Simulation summary

zinc-blende BeSe (space group F-43m), -2.4% biaxial strain in the (111) plane by GFN1-xTB (tight binding) → strain energy 14.70 meV atom⁻¹, mean in-plane stress (negative in compression) -6.055 GPa
cubic ZnSe, (110) plane strained biaxially by +2% by DFT (r2SCAN) → strain energy 6.633 meV atom⁻¹, mean in-plane stress (negative in compression) 2.383 GPa
AlNi5 (space group Cmmm), under uniaxial strain of -4.5% in the [001] direction, other dimensions fixed by EAM (force field) → strain energy 13.21 meV atom⁻¹, tension-positive uniaxial stress -8.936 GPa
PtLi2K2O4 (space group C2/m), under uniaxial strain of +1% in the [001] direction, other dimensions fixed by DFT (r2SCAN) → strain energy 0.481 meV atom⁻¹, tension-positive uniaxial stress 1.258 GPa
In4As2PSb (space group I-4), -1% biaxial strain in the (001) plane by DFT-PBEsol → strain energy 1.334 meV atom⁻¹, mean in-plane stress (negative in compression) -0.747 GPa
Al2GaAs2Sb (space group I-4m2), +1.5% uniaxial strain parallel to [100] by DFT (r2SCAN) → strain energy 1.762 meV atom⁻¹, tension-positive uniaxial stress 1.525 GPa
W2TaB6 (space group R-3m), -0.5% uniaxial strain parallel to [11-20] by PET-OMAD-S (machine-learned potential) → strain energy 0.313 meV atom⁻¹, tension-positive uniaxial stress -2.269 GPa
zinc-blende GaAs (space group F-43m), +4.5% shear strain between [001] and [110] by bond-order (force field) → strain energy 6.870 meV atom⁻¹, shearing stress 2.151 GPa
GaB2N2P (space group I-4m2), (110) plane strained biaxially by -1.5% by SCAN → strain energy 6.602 meV atom⁻¹, mean in-plane stress (negative in compression) -7.153 GPa
3C-SiC, (111) plane strained biaxially by +3% by GAM → strain energy 31.12 meV atom⁻¹, mean in-plane stress (negative in compression) 15.59 GPa
ZnInTlSiTe4 (space group I222), under uniaxial strain of +1.5% in the [100] direction, other dimensions fixed by SevenNet-l3i5 (machine-learned potential) → strain energy 1.238 meV atom⁻¹, tension-positive uniaxial stress 0.819 GPa
HfMgN2 (space group R-3m), -1% uniaxial strain parallel to [0001] by OFR2 → strain energy 1.314 meV atom⁻¹, tension-positive uniaxial stress -3.644 GPa
AlCd2AgTe4 (space group I-42m), (001) plane strained biaxially by +1.5% by DFT (r2SCAN) → strain energy 1.878 meV atom⁻¹, mean in-plane stress (negative in compression) 0.601 GPa
RuO2 (space group P4_2/mnm), sheared by +3.38% between the [100] and [001] axes by PET-OMat-S (machine-learned potential) → strain energy 4.371 meV atom⁻¹, shearing stress 3.887 GPa
ZrS2 (space group P6_3mc), +1% uniaxial strain parallel to [11-20] by r2SCAN+D3(BJ) → strain energy 0.940 meV atom⁻¹, tension-positive uniaxial stress 1.300 GPa
NaYO2 (space group P63/mmc), -1% uniaxial strain along [11-20] by r2SCAN+SOC → strain energy 0.925 meV atom⁻¹, tension-positive uniaxial stress -2.125 GPa
Al3InSbAs3 (space group P3m1), (10-10) plane strained biaxially by +3% by N12 → strain energy 17.42 meV atom⁻¹, mean in-plane stress (negative in compression) 3.590 GPa
HgAcO6I (space group P312), (0001) plane strained biaxially by +3% by SCAN+rVV10 → strain energy 17.87 meV atom⁻¹, mean in-plane stress (negative in compression) 6.175 GPa
TiSe2 (space group Pbcn), (001) plane strained biaxially by -0.8% by DFT-PBEsol → strain energy 1.105 meV atom⁻¹, mean in-plane stress (negative in compression) -1.072 GPa
BN (space group P-6m2), -4.5% uniaxial strain along [1-100] by DFT (LDA) → strain energy 49.83 meV atom⁻¹, tension-positive uniaxial stress -41.28 GPa
B-type Sc2O3 (space group C2/m), +1.5% uniaxial strain parallel to [001] by DFT (r2SCAN) → strain energy 2.386 meV atom⁻¹, tension-positive uniaxial stress 4.545 GPa
CuCsC2 (space group P4_2/mmc), +0.75% uniaxial strain parallel to [110] by MS-B86bl → strain energy 0.034 meV atom⁻¹, tension-positive uniaxial stress 0.051 GPa
SrCa4CdSe6 (space group C2/m), -3.6% biaxial strain in the (010) plane, other dimensions held by PET-OMat-S (machine-learned potential) → strain energy 27.28 meV atom⁻¹, mean in-plane stress (negative in compression) -4.896 GPa
CsRbAuF6 (space group Cm), +3% biaxial strain in the (010) plane by DFT-PBEsol → strain energy 3.104 meV atom⁻¹, mean in-plane stress (negative in compression) 0.807 GPa
InSb-I, -1% uniaxial strain parallel to [110] by PET-OMAD-S+D3(BJ) (machine-learned potential) → strain energy 0.626 meV atom⁻¹, tension-positive uniaxial stress -0.605 GPa
BSe (space group R-3m), +2% biaxial strain in the (0001) plane by r2SCAN+rVV10 → strain energy 11.00 meV atom⁻¹, mean in-plane stress (negative in compression) 5.282 GPa
BiSbV2O8 (space group P2), (100) plane strained biaxially by +4.5% by PET-OMat-S (machine-learned potential) → strain energy 6.526 meV atom⁻¹, mean in-plane stress (negative in compression) 1.093 GPa
Ag10InSn (space group C2/m), -1.5% biaxial strain in the (001) plane by hybrid DFT (HSE06) (remark: doubtful) → strain energy 0.886 meV atom⁻¹
2H-MoTe2 (space group P63/mmc), +3.6% shear strain between [11-20] and [0001] by DFT (LDA) → strain energy 2.521 meV atom⁻¹, shearing stress 0.907 GPa
ZrS2Br2 (space group C2/m), (001) plane strained biaxially by +1% by BEEF-vdW → strain energy 1.160 meV atom⁻¹, mean in-plane stress (negative in compression) 0.698 GPa
CoCaLiH6 (space group F-43m), (110) plane strained biaxially by -2% by MACE-MPA-0 (machine-learned potential) → strain energy 2.169 meV atom⁻¹, mean in-plane stress (negative in compression) -2.048 GPa
InLuSe2 (space group R3m), (0001) plane strained biaxially by -1% by DFT-PBEsol → strain energy 1.309 meV atom⁻¹, mean in-plane stress (negative in compression) -0.809 GPa